| Crystal | Method | Result |
|---|---|---|
| cubic SrTe(100)/orthorhombic AlGaN₂(100) [wurtzite (11-20)] stack | r2SCAN+rVV10 | work of separation W_sep 0.620 J m⁻²; shortest interatomic distance across the interface 2.61 Å; interfacial dipole -0.559 eV |
| cubic LaMg₂(111)/hexagonal Mg(0001) stack | r2SCAN+rVV10 | work of separation W_sep 1.52 J m⁻²; shortest interatomic distance across the interface 3.07 Å; work function of LaMg₂ minus that of Mg -0.755 eV |